| Crystal | Symmetry | System | Method | Remark | Result |
|---|---|---|---|---|---|
| amorphous HfO₂ surface bearing 6.7 OH groups per nm² | - | reaction Hf(NMe2)4 → HfC8H24N4(H)* (in which the surface's O-H bond parts, with what it took from the surface in brackets; Hf(NMe2)4 = tetrakis(dimethylamido)hafnium) at a full inhibitor layer of methanesulfonic acid (bound by MeSO3H + OH* → CH3SO3* + H2O; 4.2 per nm²), 1.19 nm² cell, gas at 10 Pa | transition-state theory on optB88-vdW//r²SCAN+rVV10 | not checked against measurements; a product has no bond to the surface, and might desorb; one patch of a glass that a learned potential made; other bonds change too; the product can fall back, so it assumes a further step that takes 1 s; with estimated vibrations | log₁₀ of the net reaction rate per surface site (s⁻¹) at 150 °C, side reactions ignored -13.8; log₁₀ of the net reaction rate per surface site (s⁻¹) at 250 °C, side reactions ignored -14.0; log₁₀ of the net reaction rate per surface site (s⁻¹) at 350 °C, side reactions ignored -15.1 |
| gas-phase dissociation Nb(NtBu)(NEt2)2 → Nb(NtBu)(NEt2) + NEt2 | - | - | B2GP-PLYP-D3(BJ)//ωB97X-D3(BJ) | not checked against measurements; a ground state's spin is unsure | BDE at 0 K 4.09 eV |
| Pca2_1 Hf₀.₅Zr₀.₅O₂ (010) slab in vacuum (4 cation layers) | - | polar axis c, Hf and Zr in alternate planes, bare | r²SCAN+rVV10 | not checked against measurements | mean cation q_Bader (cation layer 1 from the surface, two-face average) 2.58 e; mean cation q_Bader (cation layer 2 from the surface, two-face average) 2.66 e |
| gas-phase ligand-exchange reaction SiH(CH₃)₃ + Zn(C₂H₅)₂ → SiH(CH₂CH₃)(CH₃)₂ + Zn(C₂H₅)(CH₃) | - | - | ωB97M-V//ωB97X-D3(BJ) | - | Eckart tunneling coefficient of the highest-lying transition state at 100 °C 1; Eckart tunneling coefficient of the highest-lying transition state at 200 °C 1; Eckart tunneling coefficient of the highest-lying transition state at 300 °C 1; Eckart tunneling coefficient of the highest-lying transition state at 400 °C 1 |
| aqueous cleavage of the Si-N bond of Si(NH2)2-NH in the ring Si(NH2)2NH(SiH2NH)2 (a cluster model of silicon nitride) by HF with H3O⁺ | - | 3 further explicit waters, etchant at 1 mol/L, its parts already together, associative path | ωB97M-V/C-PCM//B3LYP-D4 | this method missed its lab check; probably overstates the barrier, as another protonated group would leave first; another path, with a much lower barrier, may be taken instead; ωB97M-V's Si-N barriers are far below those from measured etch rates | Gibbs free energy of activation ΔG‡ at 25 °C for the greatest climb from the reactants or any previously reached minimum 32.2 kJ/mol; log10 of the per-bond transition state theory rate in s⁻¹ at 25 °C with 1 M preformed etchant complex 7.2 |
| H–Rh pair (neutral atoms, isolated) | - | lowest electronic state found, head-on collision, by centre-of-mass energy | scalar-relativistic LDA | not checked against measurements | distance of closest approach at 1000 eV 0.1903 angstrom; distance of closest approach at 3000 eV 0.1021 angstrom |
| LiCu2Ge | Fm-3m | - | PBEsol | not checked against measurements | G/A (ballistic) across (001) 0.825 ×10¹⁵ S/m²; G/A (ballistic) across (110) 0.802 ×10¹⁵ S/m²; G/A (ballistic) across (111) 0.816 ×10¹⁵ S/m²; average Sharvin conductance per unit area over all plane orientations 0.813 ×10¹⁵ S/m² |
| α-cristobalite SiO₂(101) surface with 4.9 single silanols/nm² | - | etch step (*O)2SiF2 + H2O(g) + H2O(g) → (*O)SiF2(OH) + *OH + H2O(g) (H2O breaking the Si-O back bond, with a second H2O as the proton's relay; once the site has reacted with 1 HF), 1.63 nm² cell | HSE06-D3(BJ)//r²SCAN+rVV10 | the saddle covers only a later part of the step; the saddle covers only part of the step | calculated thin-slab band gap including surface states at the transition state 7.60 eV |
| HF-mediated Ga–N bond scission in aqueous [Ga(OH)₃–NH₂]⁻ (cluster model for GaN in alkaline media) | - | 3 further explicit waters, etchant at 1 mol/L, a path on which the metal first binds the new group | LC-ωPBE-D3(BJ)/SMD//B3LYP-D4 | this method missed its lab check; the metal has fewer neighbors than in many solids, so may react far more easily than its film; the metal may hold too few waters; ωB97M-V's barriers on metals are below measured ones | Gibbs free energy of activation ΔG‡ at 25 °C for the greatest climb from the reactants or any previously reached minimum 18.3 kJ/mol; log₁₀(k_TST/s⁻¹) per bond (25 °C, [etchant] = 1 M) 9.6 |
| SiHI₂ adsorbate on Si-terminated CoSi₂(111) bearing 6.3 I atoms nm⁻² | - | 1.12 nm² cell | RPBE//rev-vdW-DF2 | the same calculation in rev-vdW-DF2 missed its lab check on clean surfaces; an adsorbed state may be short-lived | shift in adsorption energy vs. the clean surface (positive if weaker) 1.58 eV |
| borophosphosilicate glass with three B and two P to 14 Si (modelled as Si28B6P4O75) | - | reaction B-O + HCl → B-Cl + H-O of one molecule with one B-O bond, at one 1.35 Å bond picked as typical, with the attacked B bonded to 3 O, and the leaving O to 1 B and 1 Si at an angle of 142° to the bond | rev-vdW-DF2 on r²SCAN+rVV10 geometries | not checked against measurements; the glass is a bond-switching model | reactant complex energy with respect to the isolated molecule and the empty glass -0.12 eV |
| decomposition of adsorbed SiClN(C(CH₃)(NCH₃))(CH₃) to adsorbed N,N'-dimethylacetamidinate and adsorbed SiCl over Si-terminated NiSi₂(111) | - | Me-amd: N,N'-dimethylacetamidinate | rev-vdW-DF2 | not checked against measurements | reaction energy for separately adsorbed reactants and products 0.17 eV |
| a-In–Ga–Zn–O with cation ratio In:Ga:Zn = 2:1:1 | - | In atom (neighbours O at 2.04, 2.04, 2.18, 2.18 and 2.29 Å; nearest metal Zn at 2.92 Å; 2.57 Å from the defect) at interstitial H (charge +1; as a hydroxyl; nearest metals In at 2.6 Å, Ga at 2.6 Å, In at 2.7 Å, Ga at 2.8 Å and In at 2.8 Å) | LAK ΔSCF on r²SCAN geometries | not checked against measurements; a learned potential made the glass; without the cell's charged background, about 0.2 eV higher per unit of positive charge | In 3d core-level shift (CLS) from the mean In binding energy in the pristine film 0.52 eV |
| Zr-doped InGaZnO₄ (R3m, 11.1% of In sites substituted, 1.4×10²¹ cm⁻³) | - | crystal with Ga and Zn in separate layers, periodic array of neutral dopants, at the undoped r2SCAN lattice, no spin-orbit coupling | HSE06 on r²SCAN geometries | this method missed its lab check | optical effective mass for E ∥ c (pure host, rigid bands, equal electron count) 0.534 mₑ; optical effective mass for E ⊥ c (pure host, rigid bands, equal electron count) 0.424 mₑ |
| polar orthorhombic ZrO₂ with Ti substituting for 25% of the cations | - | stress-free, one quasi-random Zr24Ti8O64 cell | LDA | not checked against measurements; uncertain, as one strain is very soft | K_VRH 193 GPa; modulus of rigidity (Hill average) 101 GPa |
| the fcc Cu(111) / 3 Si atoms per nm² / fcc Cu(111) junction | - | listed from the bottom up, close-packed rows parallel, the two leads twinned | r²SCAN | this method missed its lab check; an idealized interface | work of separation for the easiest cleavage plane 2.90 J m-2 |
| gas-phase reaction ZnH(NH2) → Zn + NH3 | - | - | r²SCAN-D4//PBE0-D3(BJ) | not checked against measurements | ΔH_rxn at 298 K 20.6 kJ/mol |
| low-density a-InGaZnO₄ model with ρ = 5.53 g·cm⁻³ | - | O atom (bonded to 2 Ga; to 2 Ga and 1 Zn without the defect; 3.78 Å from the defect) at interstitial H (charge -1; as a hydroxyl; nearest metals Ga at 2.4 Å, In at 2.8 Å, In at 2.8 Å, Ga at 2.9 Å and Zn at 2.9 Å) | HSE06 on r²SCAN geometries | such values missed their lab check; a learned potential made the glass; it may ionize in a larger cell; metals trap two of the electrons, and in HSE06 such forms are almost never as stable as charge +1; includes a lasting rearrangement of the glass | electric quadrupole coupling constant C_Q of the O-17 nucleus 5.91 MHz |
| face-centered cubic iridium | - | vacancy-mediated vanadium diffusion on the iridium sublattice, path: the lowest for long-range travel | RPBE | a rival form or path lies close; the same calculation in PBEsol missed its lab check | volume of migration, defined as +∂E_m/∂p 3.3 Å^3; rate of change of the diffusion barrier with equibiaxial tensile strain in the (111) plane, lowest value over orientations -165 meV/%; strain derivative of the migration barrier for biaxial strain in the (111) plane (tensile positive), maximum over orientations -80 meV/%; min. dE_m/dε over orientations (uniaxial stress ∥ [100], tensile ε > 0) -142 meV/%; maximum strain derivative of the migration barrier over orientations, uniaxial stress along [100] (tensile strain positive) 25 meV/% |
| layered hexagonal (held flat) ZnO with Mg on 33.3% of the cation sites | - | clamped to the wurtzite phase's (0001) plane at 0% biaxial strain, one quasi-random Zn32Mg16O48 cell | LDA | the same calculation in HSE06 missed its lab check | calculated E_gap (counting any defect levels) 2.0 eV |
| gas-phase ion-pair formation e⁻ + ZnCl2(NMe3) → ZnCl2⁻ + NMe3⁺ + e⁻ | - | - | ωB97M-V//ωB97X-D3(BJ) | not checked against measurements | reaction threshold energy from thermochemistry at 0 K 7.69 eV |
| free-standing α-PbO₂-type (Pbcn) TiO₂(001) slab with 4 cation layers | - | indexed on a 4.5 × 5.5 × 4.9 Å cell, bare | one-shot HSE06 on r²SCAN+rVV10 orbitals and geometries | this method missed its lab check; the k-mesh can miss a band edge | IE from the bulk valence band edge (two-face mean) 8.13 eV |
| gas-phase dissociative electron attachment e⁻ + NHEt → NEt⁻ + H | - | parent molecule: ethylaminyl radical | B2GP-PLYP-D3(BJ)//ωB97X-D3(BJ) | not checked against measurements | reaction threshold energy from thermochemistry at 0 K 3.36 eV |
| surface reaction RuF_ad → Ru_ad + F_ad on O/Ru(0001) (O precoverage 11.8 atoms nm⁻²) | - | 1.02 nm² cell | optB88-vdW//rev-vdW-DF2 | the same calculation in rev-vdW-DF2 missed its lab check on clean surfaces' barriers; the top lies below the separated reactants or products | activation energy from the adsorbed reactant 0.93 eV; ΔΔE_TS (covered − clean, each vs. gas phase) 0.90 eV |
| He–Li pair (neutral atoms, isolated) | - | lowest electronic state found, spin-unrestricted | scalar-relativistic r²SCAN | - | expectation value of the total spin-squared operator S² at r = 0.6 Å 0.75; expectation value of the total spin-squared operator S² at r = 0.7 Å 0.75; expectation value of the total spin-squared operator S² at r = 0.8 Å 0.75; expectation value of the total spin-squared operator S² at r = 0.9 Å 0.75; expectation value of the total spin-squared operator S² at r = 1 Å 0.75; expectation value of the total spin-squared operator S² at r = 1.1 Å 0.75 |
| a-In–Ga–Zn–O with cation ratio In:Ga:Zn = 1:3:6 | - | Zn atom (bonded to 5 O; 3.40 Å from the defect) at interstitial H (charge +1; as a hydroxyl; nearest metals Ga at 2.3 Å, Zn at 2.5 Å, In at 2.6 Å, In at 2.9 Å and Ga at 2.9 Å) | r²SCAN | not checked against measurements; a learned potential made the glass; without the cell's charged background, about 0.2 eV higher per unit of positive charge; with the core hole its sign may differ | initial-state Zn 1s core-level binding energy shift relative to the Zn average in the defect-free film 0.14 eV; Zn 1s binding energy shift in the initial-state approximation, relative to the same atom without the defect 0.09 eV |
| cubic gallium arsenide | - | titanium replacing gallium, charge +1, no free-carrier scattering, 1e20 defects/cm³ | HSE06 (partly with r²SCAN force constants) + T-matrix and Boltzmann transport | the same calculation in r2SCAN missed its lab check on dopants that give free carriers; from a small supercell, whose images affect the defect strongly | phonon thermal conductivity at 300 K with the defect's mass mismatch but unchanged force constants 44.0 W/m-K |
| Ca-doped monoclinic Hf₀.₅Zr₀.₅O₂ (P21/c) with Ca on 9.38% of cation sites and charge-compensating vacancies on 4.69% of O sites | - | stress-free, one quasi-random Zr15Hf14Ca3O61 cell | r²SCAN+rVV10 | - | average Bader charge per Ca atom 1.58 e; average Bader charge per Hf atom 2.71 e; average Bader charge per Zr atom 2.67 e; average Bader charge per O atom -1.36 e |
| Pd₃NaSi₂ | Imm2, #44 | r2SCAN structure, axes c < a < b | HSE06 + Boltzmann transport with a constant relaxation time | the same calculation in r2SCAN missed its lab check on Hall coefficients for a constant mean free path | ordinary low-field Hall coefficient R_H for B ∥ a at 295 K (negative for electrons) 4.17 ×10⁻¹⁰ m³/C; ordinary low-field Hall coefficient R_H for B ∥ b at 295 K (negative for electrons) -12.5 ×10⁻¹⁰ m³/C; low-field ordinary R_H (295 K, H ∥ c) -7.20 ×10⁻¹⁰ m³/C; ordinary ⟨R_H⟩ (295 K, B → 0, orientation average) -5.17 ×10⁻¹⁰ m³/C |
| formation of CH₄* and Si* from SiCH₃* and H* on the Ni-terminated (100) facet of delta-Ni₂Si (axis convention b < a < c) | - | - | optB88-vdW//rev-vdW-DF2 | not checked against measurements; the surface itself rearranges | reaction energy for separately adsorbed reactants and products 0.05 eV |
| bare TiN(100) | - | reaction HfCl4 → HfCl3* + Cl* at a full inhibitor layer of pyridine (bound by pyridine → C5H4N* + ½ H2; 4.5 per nm²), 1.78 nm² cell | optB88-vdW//r²SCAN+rVV10 | not checked against measurements; other bonds change too; the inhibitors move aside, over an unknown barrier; the top may be a constrained point on the way into the layer | energy of the transition state with respect to the separated reactants 1.37 eV; shift of the transition-state energy by the inhibitor, inhibited less uninhibited surface, each at its best site 3.21 eV |
| Al substituting for Ru at the coincidence interface of RuAl(110) with Ti(0001) | - | one antisite atom per 1.26 nm², matched at 10:18 surface cells, rotated by 5.3°, Ti strained by -2.2% and -4.2% | r²SCAN | this method missed its lab check; an idealized interface, with no sites tried inside the Ti; a lower structure may exist; a lower, rearranged form isn't counted; the conductor would break within itself first | work-of-separation change per antisite atom, Rice–Wang, RuAl fracture surface (embrittling if negative) -1.27 eV; change in the work of separation per unit area, antisite atom on the RuAl fracture surface -0.16 J m-2 |